Calculated properties

formula  symmetry  system  functional  result
ordered SnTe$_{0.2}$Se$_{0.8}$(110) slab  No. 79  outermost layer a half layer of SnTe, subsurface SnSe  r2SCAN+rVV10  Sn surface-atom displacement along the outward normal, referenced to the slab center -0.18 Å; Te surface-atom displacement along the outward normal, referenced to the slab center 0.05 Å
Sr$_3$Fe$_2$O$_5$ (strontium iron oxide)  No. 65  (041) surface plane, outermost layer a half layer of O, subsurface SrO  r2SCAN+U  O surface-atom displacement along the outward normal, referenced to the slab center -0.30 Å
TiCoAs (titanium cobalt arsenide)  No. 62  (210) surface plane, outermost layer As, subsurface Ti  r2SCAN  As surface-atom displacement along the outward normal, referenced to the slab center 0.11 Å
MgCd$_2$Se$_3$ (magnesium cadmium selenide)  No. 44  (010) surface plane, outermost layer CdSe, subsurface MgSe  r2SCAN+rVV10  Se surface-atom displacement along the outward normal, referenced to the slab center 0.18 Å; Cd surface-atom displacement along the outward normal, referenced to the slab center -0.53 Å
Os  P63/mmc  (10-11) surface, ending in Os over Os  r2SCAN  Os surface-atom displacement along the outward normal, referenced to the slab center -0.11 Å
indium monotelluride(210) slab  No. 221  outermost layer a half layer of Te, subsurface In  r2SCAN+rVV10  Te surface-atom displacement along the outward normal, referenced to the slab center 0.07 Å
trirutile iron tellurate(001) slab  -  outermost layer FeO$_2$, subsurface TeO$_2$  r2SCAN+U  O surface-atom displacement along the outward normal, referenced to the slab center 0.00 Å; Fe surface-atom displacement along the outward normal, referenced to the slab center -0.23 Å
lithium cuprate(103) slab  No. 71  outermost layer Li, subsurface O  r2SCAN  Li surface-atom displacement along the outward normal, referenced to the slab center 0.06 Å
2H-germanium(0001) slab  -  outermost layer Ge, subsurface Ge  r2SCAN  Ge surface-atom displacement along the outward normal, referenced to the slab center 0.00 Å
Np-Al compound NpAl$_2$  No. 227  (110) surface plane, outermost layer a half layer of Al, subsurface NpAl  r2SCAN  Al surface-atom displacement along the outward normal, referenced to the slab center -0.17 Å
strontium metatantalate(201) slab  No. 62  outermost layer 2 O, subsurface SrO$_2$  r2SCAN  O surface-atom displacement along the outward normal, referenced to the slab center 0.01 Å
Ba$_2$GaGeN(001) slab  No. 11  outermost layer Ba, subsurface Ge  r2SCAN+rVV10  Ba surface-atom displacement along the outward normal, referenced to the slab center -0.08 Å
silver indium diphosphate(11$\bar{1}$) slab  No. 14  outermost layer 2 O (out of 5 O), subsurface O (out of PO$_2$), P, Ag, Ag, O, PO (out of PO$_2$), 3 O (out of 5 O) and O  r2SCAN  O surface-atom displacement along the outward normal, referenced to the slab center 0.07 Å
Sr$_2$MgGe$_2$O$_7$(101) slab  No. 113  outermost layer O (out of GeO), subsurface Sr, O, O, Ge (out of GeO) and O  r2SCAN  O surface-atom displacement along the outward normal, referenced to the slab center 0.00 Å
Ca-Cu-Sn compound Ca$_6$Cu$_2$Sn$_7$  No. 12  (100) surface plane, outermost layer Ca, subsurface Sn  r2SCAN  Ca surface-atom displacement along the outward normal, referenced to the slab center -0.37 Å
HgBeSe$_2$ (mercury beryllium selenide)  No. 122  (110) surface plane, outermost layer Se, subsurface HgBe  r2SCAN  Se surface-atom displacement along the outward normal, referenced to the slab center 0.14 Å
ZnWN$_2$ (zinc tungsten nitride)  No. 186  (10$\bar{1}$0) surface plane, outermost layer ZnWN$_2$, subsurface ZnWN$_2$  r2SCAN  Zn surface-atom displacement along the outward normal, referenced to the slab center 0.70 Å; W surface-atom displacement along the outward normal, referenced to the slab center -0.13 Å
Pd7Ga3  C2/m  (510) surface, ending in Pd over Pd and Pd3Ga3  r2SCAN  Pd surface-atom displacement along the outward normal, referenced to the slab center -0.17 Å
Ba$_3$Sc(CO$_3$)F$_7$(221) slab  No. 63  outermost layer F, subsurface O  r2SCAN  F surface-atom displacement along the outward normal, referenced to the slab center 0.01 Å
Mn-Co-In compound Mn$_2$CoIn  No. 44  (010) surface plane, outermost layer Mn$_2$CoIn, subsurface Mn$_2$CoIn  r2SCAN  In surface-atom displacement along the outward normal, referenced to the slab center 0.30 Å; Co surface-atom displacement along the outward normal, referenced to the slab center -0.39 Å
LiUN$_2$ (lithium uranium nitride)  No. 141  (001) surface plane, outermost layer N, subsurface LiU  r2SCAN  N surface-atom displacement along the outward normal, referenced to the slab center -0.53 Å
Co(VO)$_2$(PO$_4$)$_2$(001) slab  No. 14  outermost layer O (out of O$_2$P), subsurface O, V, O, OP (out of O$_2$P) and O  r2SCAN+U  O surface-atom displacement along the outward normal, referenced to the slab center 0.02 Å
Rb$_7$Au$_5$O$_2$ (rubidium gold oxide)  No. 71  (100) surface plane, outermost layer Rb$_7$Au$_5$O$_2$, subsurface Rb$_7$Au$_5$O$_2$  r2SCAN  O surface-atom displacement along the outward normal, referenced to the slab center 0.00 Å
nickel phosphorus triselenide(130) slab  No. 12  outermost layer 2 Se, subsurface Se  r2SCAN+rVV10  Se surface-atom displacement along the outward normal, referenced to the slab center 0.00 Å
NaTl-type NaIn(111) slab  -  outermost layer Na, subsurface In  r2SCAN  Na surface-atom displacement along the outward normal, referenced to the slab center 0.36 Å
CoGa$_2$F$_9$ (cobalt gallium fluoride)  No. 12  (100) surface plane, outermost layer a half layer of F, subsurface Ga  r2SCAN+U  F surface-atom displacement along the outward normal, referenced to the slab center 0.50 Å
FeNi3  C2/m  (20-1) surface, ending in half a plane of Fe over Ni  r2SCAN  Fe surface-atom displacement along the outward normal, referenced to the slab center -0.12 Å
magnesium boron nitride(11$\bar{2}$0) slab  No. 194  outermost layer Mg$_3$BN$_3$, subsurface Mg$_3$BN$_3$  r2SCAN  Mg surface-atom displacement along the outward normal, referenced to the slab center -0.11 Å; B surface-atom displacement along the outward normal, referenced to the slab center -0.04 Å; N surface-atom displacement along the outward normal, referenced to the slab center -0.08 Å
Ca-Sc-Hf-Bi compound Ca$_2$ScHfBi$_4$  No. 10  (100) surface plane, outermost layer a half layer of CaSc, subsurface Bi  r2SCAN+rVV10  Sc surface-atom displacement along the outward normal, referenced to the slab center -0.64 Å; Ca surface-atom displacement along the outward normal, referenced to the slab center -0.49 Å
Zr$_3$InN (zirconium indium nitride)  No. 63  (010) surface plane, outermost layer a half layer of In, subsurface 2 Zr  r2SCAN  In surface-atom displacement along the outward normal, referenced to the slab center -0.01 Å
Co-Pt compound CoPt$_8$  No. 139  (301) surface plane, outermost layer CoPt$_8$, subsurface CoPt$_8$  r2SCAN  Pt surface-atom displacement along the outward normal, referenced to the slab center -0.01 Å; Co surface-atom displacement along the outward normal, referenced to the slab center -0.08 Å
Sr$_{16}$Cu$_8$O$_{23}$ (strontium copper oxide)  No. 2  (010) surface plane, outermost layer O (out of SrO), subsurface Cu, Sr (out of SrO), O (out of SrO), O, Sr, O, Sr (out of SrO) and Cu  r2SCAN  O surface-atom displacement along the outward normal, referenced to the slab center -0.19 Å